Within hybrid DFT (HSE06), Y2CuAgO4 (space group P-3m1, No. 164) ((2,2) superlattice) is found to have a volume of 15.9 Å³/atom.
Within DFT-LDA, MgNbCo2 (space group Fm-3m, No. 225) is found to have a formation energy of -0.10 eV/atom.
Within DFT (PBEsol), Na2Cu2BrClI2 (space group P3m1) (2 + 2 superlattice) is found to have an electron effective mass of 0.24 m_e.
Within hybrid DFT (HSE06), GeS2 (space group I-42d, No. 122) is found to have a theoretical band gap of 3.84 eV. Experiment gives GeS2 (phase not stated) a band gap of 3.4 eV.
Within PET-MAD-S 1.6 (machine-learned potential), SrCaAgMg (space group Pm, No. 6) ((1,1) superlattice) is found to have an elastic Debye temperature of 186.0 K.
Sc2AlGaN4 (space group Pm) (3 + 3 superlattice) was studied in DFT (PBEsol), where its density equals 4.079 g/cm³, its mean distance to the nearest neighbour equals 1.954 Å, its lattice constant a equals 5.938 Å, its lattice constant b equals 3.341 Å, its lattice constant c equals 14.94 Å and its β of the conventional cell equals 90.01 °.
Mo6RhGa (space group Pm-3, No. 200) was studied in PET-OMat-S (machine-learned potential), where its formation energy equals -0.11 eV/atom.
Within r2SCAN+D3(BJ), ordered YSn0.5Ge0.5 (space group C2/m, No. 12) ((4,4) superlattice) is found to have a density of states within about 0.4 eV of the Fermi level of 0.486 states/eV per atom.
Within MACE-MPA-0 (machine-learned potential), TaNbRu2Co2Al2 (space group P-4m2, No. 115) ((2,2) superlattice) is found to have a formation energy of -0.52 eV/atom.
Na2SrCaSb2 (space group P-4m2, No. 115) ((4,4) superlattice) was studied in hybrid DFT (HSE06), where its hole mass (harmonic mean over directions) equals 3.238 m_e.
CuRu4 (space group C2/m, No. 12) was studied in PBEsol+DMFT, where its largest lasting moment of a d shell in the paramagnet equals 0.153 μB, its largest instantaneous moment of a d shell equals 1.599 μB and its mass enhancement of the quasiparticles equals 1.228.
Within PBEsol+DMFT, LaPrCu2O6 (space group R32, No. 155) ((1,1) superlattice) is found to have a largest lasting moment of a d shell in the paramagnet of 0.104 μB, a largest instantaneous moment of a d shell of 0.940 μB and a mass enhancement of the quasiparticles of 1.315.
Within hybrid DFT (HSE06), HfInN2 (space group P4/mmm) (3 + 3 superlattice) (remark: doubtful: it includes the strain energy of another functional's geometry) is found to have a formation energy of -0.69 eV/atom.
Within PBE0, AgScS2 (space group I-42d, No. 122) is found to have a theoretical band gap of 3.56 eV.
Within SevenNet-0 (machine-learned potential), Pb3SnTe4 (space group C2/m, No. 12) is found to have a formation energy of -0.41 eV/atom.
Within optB88-vdW, Sc4SbAsS2 (space group R-3m, No. 166) ((1,1) superlattice) (remark: doubtful: it includes the strain energy of another functional's geometry) is found to have a formation energy of -1.65 eV/atom.
Sc2NAs (space group R-3m, No. 166) was studied in DFT (PBEsol), where its formation energy equals -1.54 eV/atom.
ZrTe (space group P-6m2) was studied in DFT-LDA, where its density of states within about 0.4 eV of the Fermi level equals 0.306 states/eV per atom.
Within DFT (PBEsol), Fr2ZnCdAs2 (space group P-6m2, No. 187) ((2,2) superlattice) is found to have a volume of 33.0 Å³/atom.
Within PET-MAD-S 1.6 (machine-learned potential), W2Ag2CuAl3 (space group P4mm, No. 99) is found to have a volume of 15.1 Å³/atom.
PtAg3 (space group Pm-3m, No. 221) was studied in DFT (PBEsol), where its formation energy equals 0.01 eV/atom.
Within DFT (r2SCAN), NiAl2 (space group Fm-3m, No. 225) is found to have a formation energy of -0.46 eV/atom.
Within TM, a nanosheet of CrSCl is found to have a theoretical band gap of 1.77 eV.
Sc3Cu2 (space group P-3m1) was studied in DFT (PBEsol), where its density of states within about 0.4 eV of the Fermi level equals 1.099 states/eV per atom.